Simulation summary

With rev-vdW-DF2//r2SCAN+rVV10, we obtain for the reaction N-H* + Ti(OMe)4 → N-Ti(OMe)3* + MeOH (first ligand exchange) on β-Si3N4(0001) slab with 6.0 NH2 and 6.0 NH surface sites per nm² (1.50 nm² surface cell) (remark: not checked against measurements) an initial-state adsorption energy ΔE_ads (negative if energetically favourable) of -0.74 eV, a reaction energy with reactants and products at infinite separation of 0.17 eV, a reaction energy ΔE_r before product desorption, referenced to the separated reactants of -0.33 eV and a desorption energy of the gaseous byproduct of 0.50 eV.
Calculations on HBr-dosed m-WO3(001), initially clean, at an uptake of 2.8 HBr nm⁻² (surface unit cell of 1.08 nm²) with r2SCAN+rVV10 (remark: from a provisional projection) yield a ⟨ICOHP⟩ of H–O bonds, added H bound to 1 O of -8.82 eV and an average H–O ICOBI of added H atoms coordinated to 1 O of 0.71.
Calculations on the aqueous oxidation of the Si-Si bond of SiH3-SiH3 (a cluster model of silicon) by H2O2 (4 further explicit waters, etchant at 1 mol/L, multistep oxidation) with ωB97M-V/C-PCM//B3LYP-D4 (remark: this method missed its lab check) yield an activation free energy at 25 °C (largest rise from the reactants or any earlier minimum) of 133.4 kJ mol⁻¹ and a log10 of the Eyring rate constant per bond (s⁻¹) at 25 °C and 1 M etchant of -10.6.
With optB86b-vdW on r2SCAN geometries, we obtain for Nb diffusion via vacancies in pentatitanium trisilicide (P63/mcm) (on the Ti sublattice, in a pair with one Ti vacancy) (remark: the same calculation in r2SCAN missed its lab check) a Q at fixed vacancy concentration of 2.99 eV.
With r2SCAN, we obtain for B on Ga's site next to Fe on Ga's site in wurtzite GaN (P63mc) (in its lowest form at each charge) (remark: not checked against measurements) an Ω_rel at q = 0 of -12.4 Å3, a dE_f/dε for biaxial strain in the (001) plane, tension positive, q = 0 of 225 meV/%, a rate of change of the formation energy with uniaxial-stress tensile strain along [100], q = 0, lowest value over orientations of 65 meV/% and a highest slope of formation energy vs. tensile strain among defect orientations, uniaxial stress along [100], charge 0 of 81 meV/%.
Calculations on a C atom (in C6H19GaHfN3O2; bonded to 3 H and N; one of 6 alike) of the adsorbed product of the step Ga-O-H* + Hf(NMe2)4 → Ga-O-Hf(NMe2)3* + HNMe2 (earlier: GaMe3 binds at O-H and loses Me as CH4, then H2O replaces the grafted group's Me with OH, releasing CH4 (twice)) on α-cristobalite SiO2(101) with 4.9 Q³ silanols/nm² (areal coverage of 0.61 per square nanometer) with r2SCAN ΔSCF on r2SCAN+rVV10 geometries (remark: not checked against measurements; the product may have lower forms) yield a C 1s CLS referenced to C bonded to 3 H and N in free Hf(NMe2)4, average of 8 like atoms of 0.27 eV, an initial-state contribution to the C 1s core-level binding-energy shift relative to C bonded to 3 H and N in gaseous Hf(NMe2)4, averaged over 8 such atoms of 0.68 eV and a ΔBE_final(C 1s) vs. gas-phase TDMAHf, C with 3 H and N neighbours, mean over 8 such atoms of -0.41 eV.
With HSE06 on r2SCAN geometries, we obtain for the recoil ejection of Cl from the surface of rearranged form of bare β-Ga2O3(010), then modified (O replaced by 2 Cl: 0.7 per nm²) (topmost Cl, bonded to 2 Ga atoms of the slab, initial velocity along the outward normal, 1.37 nm² supercell, T = 0 K) (remark: not checked against measurements) an E_removal (neutral Cl to infinite separation, unrelaxed) of 4.65 eV.
Calculations on an extra He atom in amorphous WSi2 (in one cell, at the highest saddle of the easiest endless path, with nearby atoms W 2.05, Si 2.21, Si 2.36 Å away, without zero-point energy) with RPBE on rescaled r2SCAN geometries (remark: not checked against measurements; a most stable site has a host atom moved to another place, and a lower one may have been missed; for H in metallic glasses such barriers are mostly above the measured ones; a learned potential made the glass) yield a diffusivity activation energy (E_a) of 2.52 eV.
Calculations on the reaction CHCCHCHO* → CCHCHO* + CH* on Pt(111) with RPBE//rev-vdW-DF2 (remark: the saddle has no imaginary mode on a rigid slab) yield an E_TS − E_IS, with the adsorbed reactant as initial state of 1.03 eV.
With HSE06, we obtain for near-interface Ga_Si in an a-SiO2/a-InGaZnO4 stack (a-SiO2 side, 5.7 Å from interface 2, site with 4 O nearest neighbors) (remark: one site in one model; a metastable level; involves a charge at which the stack's own anions bond to each other; this method missed its lab check; includes rebonding) a ΔQ (+1/0) of 14.6 amu^½ Å.
With rev-vdW-DF2, we obtain for an antiparallel bilayer of PtS2 sliding from AbC AcB to AbC BaC stacking (under a vertical pressure of 4 GPa, sites lettered from the bottom, anions in capitals) (remark: not checked against measurements) a maximum interfacial shear stress between the sliding layers of 1286 MPa.
With optB88-vdW//rev-vdW-DF2, we obtain for the elementary step SiH3Cl* → SiH2Cl* + H* on the Si termination of NbSi2(10-12) at 5.2 nm⁻² I precoverage (1.53 nm² surface supercell) (remark: the same calculation in rev-vdW-DF2 missed its lab check on clean surfaces' barriers; the saddle has no imaginary mode on a rigid slab; the layer rearranges into a higher form than its reference, and a lower one may exist; getting through the layer probably has a higher barrier; it binds differently on the clean surface) a change in transition-state energy from the clean surface, with both energies relative to the gas of 0.55 eV.
With DD-r2SCAN, we obtain for a pair made of a S dopant on a C site and a P dopant on a Si site in 4H-silicon carbide (P63mc) (energetically preferred configuration in each charge state) (remark: the pair may not be bound; not checked against measurements) a relaxation volume (charge state +2, electron reservoir at the VBM) of 8.8 Å3, a relaxation volume in charge state +2 with the Fermi level at the conduction band minimum of 9.8 Å3, a ∂E^f/∂ε_biax, (001) plane, tensile ε > 0, q = +2, E_F = VBM of -326 meV/%, a lowest slope of formation energy vs. tensile strain among defect orientations, uniaxial stress along [100], charge +2, Fermi level at the valence band maximum of -146 meV/% and an upper limit over orientations of the formation energy vs. tensile strain slope, uniaxial stress along [100], charge +2, Fermi energy at the valence band edge of -98 meV/%.
Calculations on HF2⁻-induced Si–Si bond breaking in water at SiH-Si underneath the dimer of the H-passivated Si9 cage mimicking Si(100) (3 additional explicit H₂O, etchant at 1 mol L⁻¹, associative reaction path) with r2SCAN-D4/SMD//B3LYP-D4 (remark: this method missed its lab check; the change with temperature is unreliable) yield a log10 of the Eyring rate constant per bond (s⁻¹) at 80 °C and 1 M etchant of -4.3.
Calculations on the gas-phase dissociation Ge(hmds)2⁻ → Ge(hmds)⁻ + hmds (hmds: bis(trimethylsilyl)amido) with ωB97M-V//ωB97X-D3(BJ) (remark: not checked against measurements) yield an E_diss at 0 K of 3.64 eV.
With HSE06, we obtain for near-interfacial V_O in an amorphous ZrO2/SiO2 bilayer, both layers amorphous (0.3 Å deep in the a-SiO2 layer measured from interface 2, bonded to 1 Si and 2 Zr) (remark: one site in one model; one charge is only metastable; includes a wider rearrangement of the stack; this method missed its lab check) an ε(+2/+1) − E_VBM, a-ZrO2 of 5.28 eV, an E_c − E(+2/+1), amorphous ZrO2 of -0.21 eV, an ε(+2/+1) − E_VBM, a-SiO2 of 5.74 eV and an E_c − E(+2/+1), amorphous SiO2 of 1.73 eV.
Calculations on a (110)-stacked superlattice of perovskite-structured BaTiO3 and BaSnO3 (3 and 1 cation planes in turn, stress-free, space group Pmm2, pseudocubic axes a ≤ b) with LDA (remark: not checked against measurements; the cell is polar, so this may be a frozen ferroelectric's response) yield an ionic polarization calculated from formal charges of 15.0 μC cm⁻².
With r2SCAN, we obtain for P on Mo at the coincident-site interface of tetragonal MoSi2 (110) and β Si3N4 (0001) (0.53 nm² of interface per solute atom, surface cell ratio 3:1, relative rotation 29.9°, residual Si3N4 strain 3.1% / 2.8%) (remark: not checked against measurements; an idealized interface, with no sites tried inside the Si3N4) an energy change on moving the solute from a substitutional site in bulk MoSi2 to the most stable segregation site of -4.73 eV.
Calculations on one triplet O2 molecule in a-CaMgSi2O6 (lowest-energy solute site in one amorphous cell, centred 2.45 Å from the nearest atom of the solute-free host, minimum solute–host separation r(O–O) = 2.63 Å) with r2SCAN on r2SCAN+rVV10 geometries (remark: not checked against measurements; a learned potential made the glass; the search can miss sites where the gas takes an electron or reacts) yield a solution energy E_sol (gas-phase reference, negative = bound) of 0.20 eV.
With ωB97M-V/SMD//B3LYP-D4, we obtain for the aqueous cleavage of the Ga-O bond of Ga(OH)2(H2O)-OZn(OH)(H2O)2 (a cluster model of an oxide of In, Ga, Zn or Sn, such as IGZO or ITO) by OH⁻ (hydrolysis reaction, 3 additional explicit waters, etchant concentration 1 mol/L) (remark: this method missed its lab check; the metal has fewer neighbors than in many solids, so may react far more easily than its film; the metal may hold too few waters; ωB97M-V's barriers on metals are below measured ones; forms with a further bridge, which can be much lower, were left out) a ΔE‡_elec(gas) contribution to ΔG‡ (25 °C) of 38.9 kJ mol⁻¹, a ΔΔG‡_solv (continuum model, 25 °C) of -9.2 kJ mol⁻¹, a ZPE contribution to ΔG‡ at 25 °C of -4.3 kJ mol⁻¹, a thermal enthalpy term ΔH‡_therm of the Gibbs energy of activation at 25 °C of -1.0 kJ mol⁻¹ and a -TΔS term in the Gibbs free energy barrier at 25 °C of 2.7 kJ mol⁻¹.
Calculations on the nitrogen recoil atom in boron nitride (F-43m) (32.6 eV PKA bonded to 4 B, 184-atom supercell, 0 K, recoil along [-0.08 -1 -0.75], 33° from the direction to a bonded neighbor, impact parameter 0.4 Å relative to the N atom 2.5 Å ahead, single trajectory) with HSE06 on r2SCAN geometries (remark: not checked against measurements) yield an excess potential energy ΔE_pot over the pristine lattice at the trajectory's highest-energy snapshot of 26.45 eV.
Calculations on a pair made of a Si dopant on a Zr site and a Nb dopant on a Zr site in monoclinic zirconia (charge 0, spin 1/2, about C1 symmetry, nucleus: Zr with 7 O at 2.03 to 2.36 Å, 3.5 Å from the atom with the most spin) with HSE06 (remark: hardly checked against measurements for such a metal; the isotropic part lacks core polarization) yield a Zr-91 spin-dipolar hyperfine constant A_dip (A∥ = A_iso + 2A_dip) of -0.56 MHz.
Calculations on adsorbed Si3H8 splitting into adsorbed SiH3SiH2 and adsorbed SiH3 on the Si-terminated (10-12) facet of TaSi2, precovered with 3.9 N(CH3)2 nm⁻² (1.53 nm² surface supercell) with harmonic transition-state theory on rev-vdW-DF2 (remark: this method missed its lab check on clean surfaces' barriers; an adsorbed state may be short-lived; it may split as it lands; the surface itself rearranges; the layer rearranges into a higher form than its reference, and a lower one may exist; only an estimate, as no saddle converged) yield a log10 of the forward rate constant in s⁻¹ at 200 °C of -0.6, a log10 of the forward rate constant in s⁻¹ at 300 °C of 1.1 and a log10 of the forward rate constant in s⁻¹ at 400 °C of 2.4.
With r2SCAN with HSE06 band edges, we obtain for a Pd dopant on a Sn site in ordered inverse spinel zinc orthostannate (P4122) a maximum stable charge state, q_max of 1 e and a lowest stable charge state q of -1 e.
Calculations on gaseous MnO3 (name: manganese trioxide) with binary-encounter-Bethe (BEB) theory on Hartree-Fock orbitals with an ωB97M-V threshold (remark: not checked against measurements; its ionization threshold is unsure) yield a ⟨σ_ion v⟩ for Maxwellian electrons at kT_e = 2 eV of 2.9e-17 m³/s, a ⟨σ_ion v⟩ for Maxwellian electrons at kT_e = 3 eV of 4e-16 m³/s, a ⟨σ_ion v⟩ for Maxwellian electrons at kT_e = 5 eV of 4e-15 m³/s and a ⟨σ_ion v⟩ for Maxwellian electrons at kT_e = 10 eV of 2.9e-14 m³/s.
Calculations on a C atom (bonded to 2 C and N, and to W of the surface; C-C 1.42 to 1.46 Å, C-N 1.44 Å, C-surface W 2.43 Å) of intact adsorbed benzotriazole on adsorbate-free W (110) facet (areal coverage of 0.88 per square nanometer) with r2SCAN on r2SCAN+rVV10 geometries yield a Bader effective charge of carbon in the ground state of 0.16 e, a Bader charge on C in the core-hole state, including the charge of the hole of -0.89 e and a Bader electrons gained by the adsorbate upon core-hole creation (overestimates the charge transfer) of 0.88.
With DD-PBE0 on HSE06 geometries, we obtain for a pair made of the Cr interstitial and a Sn substitutional in silicon (charge +1, spin 5/2, about C2v symmetry, nucleus: Si with 4 Si at 2.33 to 2.35 Å, 4.8 Å from the atom with the most spin, mean of 2 alike) (remark: the isotropic part lacks core polarization) a ²⁹Si isotropic hyperfine coupling constant of -3.28 MHz and an axial spin-dipolar term b of the ²⁹Si A-tensor (A∥ = a_iso + 2b) of -0.27 MHz.
Calculations on the reaction Zn(CH3)2(g) → ZnCH3* + CH3* (dissociative adsorption; ZnCH3 goes to the As atom and CH3 to the In atom) at two bonded surface atoms (bare In and bare As) on clean (110)-oriented InAs surface (surface cell area 1.57 nm²) with HSE06-D3(BJ)//r2SCAN+rVV10 (remark: not checked against measurements) yield a binding energy before reaction (negative if bound) of -0.93 eV and an energy change on going from the separated reactants to the product of -1.28 eV.
With r2SCAN, we obtain for an extra H atom in amorphous W64B20N16 (mean over cells, without zero-point energy) (remark: not checked against measurements; a learned potential made the glass) a dissolution energy per atom from gaseous H2 at the most stable site of -0.07 eV.
Calculations on Ru on Si's site in RhSi (Pnma) with r2SCAN yield a net Bader charge of ruthenium of -0.18 e, a Ru magnetic moment of 0.52 μ_B, a defect relaxation volume of 4.3 Å3, a closest Ru-Si contact of 2.42 Å and a closest Ru-Rh contact of 2.53 Å.
Calculations on the gas-phase reactant complex of V(N(CH3)2)4 + HCOOH -> V(N(CH3)2)3(HCOO) + HN(CH3)2 (protolysis) (spin-1/2 state) with ωB97M-V//ωB97X-D3(BJ) (remark: not checked against measurements) yield an enthalpy relative to the separated reactants at 298 K of -40.6 kJ mol⁻¹.
With LAK ΔSCF on r2SCAN geometries, we obtain for a Ga atom (neighbours O at 1.79, 1.87, 1.87 and 1.94 Å; nearest metal Ga at 3.05 Å) in amorphous In-Ga-Zn oxide (In:Ga:Zn = 5:1:3) (defect-free, quenched sample 5) (remark: not checked against measurements; a learned potential made the glass) a Ga 2p BE shift vs. mean Ga BE of the defect-free film of 0.14 eV.